At the a learned potential, harmonic, on a structure that the potential relaxed and DFT didn't level, Cu2GeTeS2 (space group #44) shows a lowest Γ-point optical phonon frequency from a machine-learned potential (negative if imaginary) of 63 cm-1, a highest zone-centre mode wavenumber from an ML force field neglecting LO/TO splitting of 406 cm-1, a phonon ω_min over cell-doubling q (ML potential, < 0 if imaginary) of 40 cm-1, an imaginary soft-mode frequency from an ML potential (most negative value, 0 if none) of 0 cm-1, a MLIP maximum phonon frequency of 424 cm-1 and an average phonon frequency from a machine-learning interatomic potential of 184 cm-1.
At the a learned potential, harmonic, on a structure that the potential relaxed and DFT didn't level, TaNb2O7F (space group #65) shows a lowest Γ-point optical phonon frequency from a machine-learned potential (negative if imaginary) of -348 cm-1, a highest zone-centre mode wavenumber from an ML force field neglecting LO/TO splitting of 896 cm-1, a phonon ω_min over cell-doubling q (ML potential, < 0 if imaginary) of -324 cm-1, an imaginary soft-mode frequency from an ML potential (most negative value, 0 if none) of -348 cm-1 and a MLIP maximum phonon frequency of 1075 cm-1.
At the a learned potential, harmonic, on a structure that the potential relaxed and DFT didn't level, FeAl15Sn8O32 (space group P1) shows a lowest Γ-point optical phonon frequency from a machine-learned potential (negative if imaginary) of 45 cm-1, a highest zone-centre mode wavenumber from an ML force field neglecting LO/TO splitting of 979 cm-1, a phonon ω_min over cell-doubling q (ML potential, < 0 if imaginary) of 35 cm-1, an imaginary soft-mode frequency from an ML potential (most negative value, 0 if none) of 0 cm-1, a MLIP maximum phonon frequency of 989 cm-1 and an average phonon frequency from a machine-learning interatomic potential of 421 cm-1.
At the a learned potential, harmonic, on a structure that the potential relaxed and DFT didn't level, AuScO2 (space group P63/mmc) shows a lowest Γ-point optical phonon frequency from a machine-learned potential (negative if imaginary) of 45 cm-1, a highest zone-centre mode wavenumber from an ML force field neglecting LO/TO splitting of 728 cm-1, a phonon ω_min over cell-doubling q (ML potential, < 0 if imaginary) of 21 cm-1, an imaginary soft-mode frequency from an ML potential (most negative value, 0 if none) of 0 cm-1, a MLIP maximum phonon frequency of 737 cm-1 and an average phonon frequency from a machine-learning interatomic potential of 328 cm-1.
At the a learned potential, harmonic, on a structure that the potential relaxed and DFT didn't level, Si2BP (space group #122) shows a lowest Γ-point optical phonon frequency from a machine-learned potential (negative if imaginary) of 211 cm-1, a highest zone-centre mode wavenumber from an ML force field neglecting LO/TO splitting of 784 cm-1, a phonon ω_min over cell-doubling q (ML potential, < 0 if imaginary) of 160 cm-1, an imaginary soft-mode frequency from an ML potential (most negative value, 0 if none) of 0 cm-1, a MLIP maximum phonon frequency of 809 cm-1 and an average phonon frequency from a machine-learning interatomic potential of 435 cm-1.
At the a learned potential, harmonic, on a structure that the potential relaxed and DFT didn't level, Ni8Co3Sn(PO4)8 (space group #1) shows a lowest Γ-point optical phonon frequency from a machine-learned potential (negative if imaginary) of 73 cm-1, a highest zone-centre mode wavenumber from an ML force field neglecting LO/TO splitting of 1147 cm-1, a phonon ω_min over cell-doubling q (ML potential, < 0 if imaginary) of 45 cm-1, an imaginary soft-mode frequency from an ML potential (most negative value, 0 if none) of 0 cm-1, a MLIP maximum phonon frequency of 1158 cm-1 and an average phonon frequency from a machine-learning interatomic potential of 470 cm-1.
According to a learned potential, harmonic, on a structure that the potential relaxed and DFT didn't, Gd3Ni6Ga2 (space group #229) has a lowest Γ-point optical phonon frequency from a machine-learned potential (negative if imaginary) of 36 cm-1, a highest zone-centre mode wavenumber from an ML force field neglecting LO/TO splitting of 257 cm-1, a phonon ω_min over cell-doubling q (ML potential, < 0 if imaginary) of 49 cm-1, an imaginary soft-mode frequency from an ML potential (most negative value, 0 if none) of 0 cm-1, a MLIP maximum phonon frequency of 262 cm-1 and an average phonon frequency from a machine-learning interatomic potential of 147 cm-1.
According to a learned potential, harmonic, on a structure that the potential relaxed and DFT didn't, Bi3InO6 (space group #148) has a lowest Γ-point optical phonon frequency from a machine-learned potential (negative if imaginary) of 48 cm-1, a highest zone-centre mode wavenumber from an ML force field neglecting LO/TO splitting of 638 cm-1, a phonon ω_min over cell-doubling q (ML potential, < 0 if imaginary) of -10 cm-1 and a MLIP maximum phonon frequency of 660 cm-1.
At the a learned potential, harmonic, on a structure that the potential relaxed and DFT didn't level, Ba2Sn3O8 (space group #12) shows a lowest Γ-point optical phonon frequency from a machine-learned potential (negative if imaginary) of 97 cm-1, a highest zone-centre mode wavenumber from an ML force field neglecting LO/TO splitting of 639 cm-1, a phonon ω_min over cell-doubling q (ML potential, < 0 if imaginary) of 47 cm-1, an imaginary soft-mode frequency from an ML potential (most negative value, 0 if none) of 0 cm-1, a MLIP maximum phonon frequency of 669 cm-1 and an average phonon frequency from a machine-learning interatomic potential of 331 cm-1.
At the a learned potential, harmonic, on a structure that the potential relaxed and DFT didn't level, Y20FeSi11 (space group Amm2) (element: Fe) shows a lowest Γ-point optical phonon frequency from a machine-learned potential (negative if imaginary) of -23 cm-1, a highest zone-centre mode wavenumber from an ML force field neglecting LO/TO splitting of 297 cm-1, a phonon ω_min over cell-doubling q (ML potential, < 0 if imaginary) of 20 cm-1, an imaginary soft-mode frequency from an ML potential (most negative value, 0 if none) of -23 cm-1 and a MLIP maximum phonon frequency of 297 cm-1.
According to a learned potential, harmonic, on a structure that the potential relaxed and DFT didn't, Sc4AgAlSi4 (space group P4/m) has a lowest Γ-point optical phonon frequency from a machine-learned potential (negative if imaginary) of 86 cm-1, a highest zone-centre mode wavenumber from an ML force field neglecting LO/TO splitting of 446 cm-1, a phonon ω_min over cell-doubling q (ML potential, < 0 if imaginary) of 68 cm-1, an imaginary soft-mode frequency from an ML potential (most negative value, 0 if none) of 0 cm-1, a MLIP maximum phonon frequency of 450 cm-1 and an average phonon frequency from a machine-learning interatomic potential of 239 cm-1.
At the a learned potential, harmonic, on a structure that the potential relaxed and DFT didn't level, In24MoAs7Te24 (space group #8) (element: Mo) shows a lowest Γ-point optical phonon frequency from a machine-learned potential (negative if imaginary) of 17 cm-1, a highest zone-centre mode wavenumber from an ML force field neglecting LO/TO splitting of 287 cm-1, a phonon ω_min over cell-doubling q (ML potential, < 0 if imaginary) of 14 cm-1, an imaginary soft-mode frequency from an ML potential (most negative value, 0 if none) of 0 cm-1, a MLIP maximum phonon frequency of 289 cm-1 and an average phonon frequency from a machine-learning interatomic potential of 117 cm-1.
At the a learned potential, harmonic, on a structure that the potential relaxed and DFT didn't level, (H3O)4HfRuF12 (space group #2) shows a lowest Γ-point optical phonon frequency from a machine-learned potential (negative if imaginary) of 39 cm-1, a highest zone-centre mode wavenumber from an ML force field neglecting LO/TO splitting of 3292 cm-1, a phonon ω_min over cell-doubling q (ML potential, < 0 if imaginary) of 23 cm-1, an imaginary soft-mode frequency from an ML potential (most negative value, 0 if none) of 0 cm-1, a MLIP maximum phonon frequency of 3312 cm-1 and an average phonon frequency from a machine-learning interatomic potential of 872 cm-1.
At the a learned potential, harmonic, on a structure that the potential relaxed and DFT didn't level, Y3Si6N11 (space group #100) shows a lowest Γ-point optical phonon frequency from a machine-learned potential (negative if imaginary) of 91 cm-1, a highest zone-centre mode wavenumber from an ML force field neglecting LO/TO splitting of 1212 cm-1, a phonon ω_min over cell-doubling q (ML potential, < 0 if imaginary) of 74 cm-1, an imaginary soft-mode frequency from an ML potential (most negative value, 0 if none) of 0 cm-1, a MLIP maximum phonon frequency of 1243 cm-1 and an average phonon frequency from a machine-learning interatomic potential of 532 cm-1.
At the a learned potential, harmonic, on a structure that the potential relaxed and DFT didn't level, Ag2CuAsO4 (space group #1) shows a lowest Γ-point optical phonon frequency from a machine-learned potential (negative if imaginary) of 63 cm-1, a highest zone-centre mode wavenumber from an ML force field neglecting LO/TO splitting of 868 cm-1, a phonon ω_min over cell-doubling q (ML potential, < 0 if imaginary) of 28 cm-1, an imaginary soft-mode frequency from an ML potential (most negative value, 0 if none) of 0 cm-1, a MLIP maximum phonon frequency of 901 cm-1 and an average phonon frequency from a machine-learning interatomic potential of 305 cm-1.
According to a learned potential, harmonic, on a structure that the potential relaxed and DFT didn't, Ba2AuScO4 (space group P4/mmm) has a lowest Γ-point optical phonon frequency from a machine-learned potential (negative if imaginary) of 73 cm-1, a highest zone-centre mode wavenumber from an ML force field neglecting LO/TO splitting of 698 cm-1, a phonon ω_min over cell-doubling q (ML potential, < 0 if imaginary) of 22 cm-1, an imaginary soft-mode frequency from an ML potential (most negative value, 0 if none) of 0 cm-1, a MLIP maximum phonon frequency of 760 cm-1 and an average phonon frequency from a machine-learning interatomic potential of 263 cm-1.